Simulation summary

PBEsol on HSE06 geometries run on diamond cubic Si (space group Fd-3m), Se on Si's site next to interstitial F, charge 0, spin 1/2, about Cs symmetry, nucleus: F with 1 Si at 1.62 Å, part of the defect, 3.13 Å from the atom with the most spin (remark: probably depends on the cell's size; sensitive to the k-mesh) finished: Voronoi atomic spin population ρ = 0.015 electrons
DD-r²SCAN run on m-HfO2, complex of a Nb-for-Hf substitution and a F-for-O substitution, charge-state-specific ground-state geometry (remark: not checked against measurements) finished: V_rel (q = 0) = 2.8 Å3
rev-vdW-DF2 run on reaction Hf(HN(CH3)2)(NH2)(Cp)* → Hf(NH2)(Cp)* + HN(CH3)2* on Hf/N-terminated HfN(100) (remark: this method missed its lab check) finished: energy barrier for the surface reaction from the adsorbed initial state = 0.11 eV
rev-vdW-DF2 run on dissociation of adsorbed HCOOH into adsorbed CHOH and O on PF3-precovered Ru(0001) (2.9 PF3 per nm²), lateral cell area: 1.02 nm² (remark: not checked against measurements; an adsorbed state may be short-lived) finished: reaction energy for separately adsorbed reactants and products = -0.48 eV
r²SCAN on r²SCAN+rVV10 geometries run on bare monoclinic ZrO2(-111), O atom (bonded to C, and to Zr of the surface; O-C 1.16 Å, O-surface Zr 2.49 Å; one of 2 alike) of intact adsorbed dicobalt hexacarbonyl tert-butylacetylene, coverage 0.75 per nm² (remark: at best metastable, as a reacted form is lower) finished: Bader effective charge of oxygen in the ground state = -1.23 e, difference between the highest and lowest initial-state O 1s shifts of like atoms = 0.13 eV
r²SCAN+rVV10 run on RuCp2 adsorbed on α-cristobalite SiO2(101) with 4.9 Si-H per nm², molecularly adsorbed at 0.61 per nm² finished: Bader net charge on the adsorbed molecule or its fragments = 0.00 e, adsorption-induced vacuum level shift = -0.06 eV
r²SCAN+rVV10 run on wurtzite AlN with In on 12.5% of the cation sites and Gd on 12.5% of the cation sites, stress-free, one quasi-random Al36In6Gd6N48 cell, uniform polarization reversal through the layered hexagonal structure finished: average displacement of the anions with respect to the cations = 1.200 Å, effective charge per anion over the polarisation reversal path = -2.98 e
PBEsol on r²SCAN geometries run on amorphous Zr2Al2O7 with one added Ni atom, charge state 0, averaged over the lowest-energy site in each cell (remark: not checked against measurements; a learned potential made the glass; charge or spin leaves the guest in some cells) finished: E_sol vs. bulk Ni = 2.24 eV, incorporation energy relative to an isolated Ni atom = -3.22 eV
PBEsol on r²SCAN geometries run on Al2Pt (space group Fm-3m, #225), dissolved Ni, Δμi ≤ 0 and vacancy E_f ≥ 0 as the only bounds on the rich limits, no limits from other compounds (remark: the same calculation in r2SCAN missed its lab check) finished: equilibrium Ea for Al-vacancy-assisted diffusion from the ground-state site, Pt-rich = 2.11 eV, equilibrium activation energy Q for diffusion via Al vacancies in the Al-rich limit, measured from its lowest-energy site = 6.08 eV
r²SCAN ΔSCF on r²SCAN+rVV10 geometries run on pristine β-Si3N4(0001), C atom (bonded to 3 H and N; C-N 1.48 Å; one of 4 alike) of intact adsorbed ZrCp(NMe2)3, adsorbate coverage of 0.67 per nm² (remark: not checked against measurements; the surface is metastable, as it has a lower form; partly dissociated, with a bond stretched by over 18%) finished: C 1s XPS peak shift on the binding-energy scale, referenced to the C site bonded to 3 H and N in the gas-phase ZrCp(NMe2)3 precursor = -0.14 eV, initial-state part of the C 1s shift (relative to C bonded to 3 H and N in gaseous ZrCp(NMe2)3) = 0.98 eV, final-state effect on the C 1s BE shift relative to C bonded to 3 H and N in gaseous ZrCp(NMe2)3 = -1.12 eV
r²SCAN+rVV10 run on MFM capacitor at 0 V (ferroelectric: tetragonal P4mm KNbO3 (001), both electrodes: Ir (001)), 16 cation planes, lower termination NbO2, upper termination KO, face-centered cubic Ir epitaxially strained to the film, no intermixing, single domain, P away from the lower interface (remark: the same calculation in HSE06 missed its lab check; sensitive to the k-mesh; a band edge is near the Fermi level in r2SCAN+rVV10, so carriers may spill into the film) finished: φBn at the interface where P points from the electrode into the film = 0.24 eV, electron barrier Φe at the interface with positive bound polarization charge = 0.01 eV, EF − EV at the interface that the polarisation points away from = 1.74 eV, hole SBH at the interface on the head side of the polarization vector = 1.97 eV
r²SCAN run on W (space group Pm-3n, #223), A15 phase, under uniaxial tensile stress along [110] (remark: this method missed its lab check; in r2SCAN an instability sets in before the peak) finished: ideal tensile strength (first maximum of the true stress) = 36.4 GPa, normalised ideal strength σid/E = 0.110